crystal  symmetry  case  method  remark  result  observed
Al2Ni2KGe2SbO12  P-1, No. 2  -  r2SCAN+U  -  calculated energy band gap 3.4 eV  -
LaSr3Ba4O8  I4/mmm, No. 139  -  r2SCAN+rVV10  -  specific surface energy of the easiest face in its most favourable termination 0.49 J/m^2  -
Nb2Zr2NaGe2O  P4/nmm, No. 129  -  r²SCAN  -  ΔH_f -1.1 eV atom⁻¹  -
Au4Ta5C3  P3m1, No. 156  -  r²SCAN  -  mass density 16.22 g/cm^3; E_hull (compound itself excluded from the hull) 28 meV per atom; cohesive energy E_c 6.80 eV atom⁻¹; electronic density of states at the Fermi level N(E_F) 0.44 per eV per atom  -
Ir3Mo3Si  P63/m, No. 176  H_i center  r2SCAN+rVV10  -  H binding energy (one added atom) -0.72 eV; relaxation volume of one H interstitial 2.5 Å3; change in total magnetic moment of the cell on adding one H atom 0.00 μB  -
MoTe  P63/m, No. 176  -  r²SCAN  -  atomic volume 44 Å^3/atom  -
Sr4SiP4  P-43n, No. 218  -  r2SCAN+rVV10  -  shear modulus of elasticity 34 GPa; E 85 GPa  -
AlVFe2  P-3m1, No. 164  -  r²SCAN  -  atomic volume 11 Å^3/atom  -
Sn2Ge2Te2SeS(010) surface  Pmc21, No. 26  -  r2SCAN+rVV10  -  surface energy 0.3 J/m^2  -
Cd5ZnOHS5Cl  Cm, No. 8  -  HSE06+D3  -  net magnetization 0.0 μ_B/atom  -
Sn2GeS3  Pnma  -  r2SCAN+rVV10  -  ΔH_f -0.4 eV atom⁻¹  -
Pd2Fe2Li  I4/mmm, No. 139  -  r²SCAN  -  mass density 8.40 g/cm^3; E_hull (compound itself excluded from the hull) 23 meV per atom; cohesive energy E_c 4.03 eV atom⁻¹; electronic density of states at the Fermi level N(E_F) 0.81 per eV per atom  -
Ni4KAs2(0001) surface  R-3m, No. 166  slab: large  learned potential, on a structure that it relaxed and DFT didn't  -  ΔE_H* (MLFF energy and relaxation, not DFT-relaxed) -0.08 eV; MLIP adsorption energy of CO at the MLIP-relaxed geometry, without DFT relaxation -0.98 eV; E_ads(H) − E_ads(CO) (ML potential energies and geometry, not DFT-relaxed) 0.90 eV  -
Al2ZnMgGeTe3  Pmm2, No. 25  -  derived from a search for surface states (r2SCAN)  -  fraction of the bulk semilocal band gap retained at the surface 45 %  -
Cu7Al2O10  P-1  -  r2SCAN+U+rVV10  -  atomic volume 10 Å^3/atom  -
GaSc8YS10  P-1, No. 2  -  r²SCAN  -  calculated energy band gap 0.0 eV  -
WB2S4(11-23) surface  P-6m2, No. 187  -  r2SCAN+rVV10  -  surface energy 1.3 J/m^2  -
LuHO  F-43m  -  r2SCAN+U ΔSCF, scaled to measurement  -  estimated lowest 4f→5d absorption energy of Ce³⁺ 2.37 eV  -
GeSiS4(112) surface  I-4, No. 82  -  r²SCAN  -  surface energy 0.6 J/m^2  -
Zn2FeTi2  I4/mmm, No. 139  -  r²SCAN  -  maximum atomic magnetic moment μ_max 1.88 μB; spontaneous magnetization 0.00 T; absolute DOS spin polarization at E_F 0.00 %; E(lowest non-FM order) − E(FM) -22 meV per magnetic atom  -
Bi2Pd2Sr(001) surface  I4/mmm, No. 139  -  PBEsol  perhaps lowered by a distortion  surface energy 0.5 J/m^2  -
CuHg2GaS4  I-4  -  the study of doping limits (r2SCAN, against HSE06's band edges)  -  n-type doping limit below the CBM -0.09 eV; p-type pinning energy relative to the VBM 0.25 eV; max(n-type doping limit below CBM, p-type doping limit above VBM) 0.25 eV  -
V2CaRb4Cs2O8Te  P-3m1, No. 164  -  r²SCAN  -  ΔH_f -2.4 eV atom⁻¹  -
IrAsSe  Pca21, No. 29  -  r2SCAN+rVV10  -  mass density 10.89 g/cm^3; cohesive energy E_c 5.07 eV atom⁻¹  IrAsSe (pyrite-type derivative): density = 10.97 g/cm³ (298 K, X-ray density)